Calculated properties

Calculations on the (0 1 0) surface of Ru₃Pt₂Ni intermetallic in Cm (t_film = 8.1 Å) with PBEsol yield a mean density of states in a window of roughly ±0.2 eV centred on EF of 1.481 states/eV per atom, a spin polarisation near the Fermi level of -3.20 % and a max. atomic spin moment ms of 0.866 Bohr magnetons.
With r²SCAN+rVV10, we obtain for the titanium nickel germanide TiNi₃Ge₂ in P6₃/mmc a mean density of states in a window of roughly ±0.4 eV centred on EF of 0.680 states/eV per atom.
With HISS, we obtain for a neutral single vacancy (site 1 of 2) in nickel (Ni) in R3̄m (27-atom cell, μi = μi(pure element)) (remark: doubtful: it includes the strain energy of another functional's geometry) an E_form of -0.56 eV.
With r²SCAN, we obtain for a neutral N interstitial in CaFe₂Al₃ intermetallic in Cmcm (24-atom cell, μi = μi(pure element)) (remark: doubtful: it includes the strain energy of another functional's geometry) an E_form of -1.36 eV.